- AuGaZr (F-43m): DFT (LDA) lowest optical phonon frequency at Γ (imaginary shown as negative) 174.1 cm^-1
- C<sub>5</sub>Ge<sub>3</sub>Ti<sub>2</sub> (P3m1): DFT-PBEsol lowest optical phonon frequency at Γ (imaginary shown as negative) 84.73 cm^-1, direction-averaged optical dielectric constant 12.16, average lattice thermal conductivity at room temperature 80.05 W/(m K), basal-plane (⊥ c) lattice thermal conductivity at room temperature 101.4 W/(m K), isotopically pure lattice thermal conductivity κ<sub>pure</sub> at room temperature, averaged over x, y and z 125.3 W/(m K), long-wavelength index of refraction (isotropic average) 3.486
- AsBi<sub>4</sub>Ga<sub>2</sub>In<sub>3</sub> (Imm2): DFT-r2SCAN (remark: metallic, and in good metals electrons carry most of the heat; the lattice part leaves out scattering by electrons, so may be too high) lowest optical phonon frequency at Γ (imaginary shown as negative) 22.67 cm^-1, average lattice thermal conductivity at room temperature 3.855 W/(m K), isotopically pure lattice thermal conductivity κ<sub>pure</sub> at room temperature, averaged over x, y and z 3.864 W/(m K)
- MgS<sub>2</sub>Sr (P4/mmm): DFT-PBEsol lowest optical phonon frequency at Γ (imaginary shown as negative) -77.92 cm^-1
- CdMg<sub>2</sub>Te<sub>4</sub>Zn (Pm), (001)-plane biaxial strain: -2.4%: DFT-r2SCAN lowest optical phonon frequency at Γ (imaginary shown as negative) 30.10 cm^-1, direction-averaged optical dielectric constant 6.114, long-wavelength index of refraction (isotropic average) 2.473
- Pt2Si (Fm-3m): DFT-HSE06 lowest optical phonon frequency at Γ (imaginary shown as negative) 165.2 cm^-1
- Zn3SeTe2 (P63mc): DFT-r2SCAN lowest optical phonon frequency at Γ (imaginary shown as negative) 27.61 cm^-1, average lattice thermal conductivity at room temperature 9.371 W/(m K), basal-plane (⊥ c) lattice thermal conductivity at room temperature 10.17 W/(m K), phonon thermal conductivity along the c-axis at room temperature 7.769 W/(m K), isotopically pure lattice thermal conductivity κ<sub>pure</sub> at room temperature, averaged over x, y and z 9.744 W/(m K)
- Cu<sub>2</sub>MgO<sub>6</sub>W (R3): DFT-PBEsol lowest optical phonon frequency at Γ (imaginary shown as negative) 95.84 cm^-1
- CuInIrZr (F-43m): DFT-PBEsol lowest optical phonon frequency at Γ (imaginary shown as negative) 89.40 cm^-1
- beta-As<sub>2</sub>Co<sub>2</sub>O<sub>7</sub>, pressurized to 5 GPa: DFT-HSE06 lowest optical phonon frequency at Γ (imaginary shown as negative) -354.1 cm^-1
- CdF<sub>6</sub>Sn (Fm-3m), pressurized to 16 GPa: DFT-PBEsol lowest optical phonon frequency at Γ (imaginary shown as negative) -153.2 cm^-1, direction-averaged optical dielectric constant 2.171, long-wavelength index of refraction (isotropic average) 1.474, Δn (n<sub>e</sub> − n<sub>o</sub>) 0.000
- rock-salt CaO (Fm-3m), +3% shear, axes [110] and [001]: DFT-PBEsol lowest optical phonon frequency at Γ (imaginary shown as negative) 271.8 cm^-1
- Ca<sub>4</sub>ClIN<sub>2</sub> (P-6m2): DFT-PBEsol lowest optical phonon frequency at Γ (imaginary shown as negative) 62.91 cm^-1, direction-averaged optical dielectric constant 5.299, long-wavelength index of refraction (isotropic average) 2.302, Δn (n<sub>e</sub> − n<sub>o</sub>) -0.061
- Nb<sub>3</sub>VW<sub>2</sub> (P4/mmm): vdW-DF3-opt1 lowest optical phonon frequency at Γ (imaginary shown as negative) 66.71 cm^-1
- CdS<sub>3</sub>TeZn<sub>3</sub> (Cm): PET-OMAD-S (machine-learned potential) lowest optical phonon frequency at Γ (imaginary shown as negative) 35.29 cm^-1
- Ga<sub>2</sub>O<sub>4</sub>Sr (Pnma), in the SrAl<sub>2</sub>O<sub>4</sub> lattice: MACE-MPA-0 (machine-learned potential) lowest optical phonon frequency at Γ (imaginary shown as negative) 93.30 cm^-1
- L12 Pd<sub>3</sub>Ti (Pm-3m): DFT (LDA) lowest optical phonon frequency at Γ (imaginary shown as negative) 147.0 cm^-1
- AgAl<sub>2</sub>Sc<sub>3</sub> (P4/mmm), in the Sc<sub>3</sub>CuAl<sub>2</sub> lattice: DFT-HSE06 lowest optical phonon frequency at Γ (imaginary shown as negative) 97.02 cm^-1
- InGaAl2N4 (C2/m): MACE-MPA-0 (machine-learned potential) lowest optical phonon frequency at Γ (imaginary shown as negative) 99.07 cm^-1
- MgTi<sub>5</sub> (P-6m2), pressurized to 10 GPa: DFT-r2SCAN lowest optical phonon frequency at Γ (imaginary shown as negative) 44.81 cm^-1
- ScTe<sub>3</sub>Tl (Cmc2<sub>1</sub>), in the ScInTe<sub>3</sub> lattice: rVV10 lowest optical phonon frequency at Γ (imaginary shown as negative) 16.15 cm^-1
- As<sub>4</sub>BeGe<sub>2</sub>Zn (I-4), +4.5% shear, axes [100] and [001]: DFT-PBEsol lowest optical phonon frequency at Γ (imaginary shown as negative) 80.09 cm^-1
- BiSbZr<sub>2</sub> (R3m), -1.5% uniaxial deformation along [0001]: DFT-r2SCAN lowest optical phonon frequency at Γ (imaginary shown as negative) 106.6 cm^-1
- In2GaAsSb2 (P-4m2): DFT-r2SCAN lowest optical phonon frequency at Γ (imaginary shown as negative) 34.53 cm^-1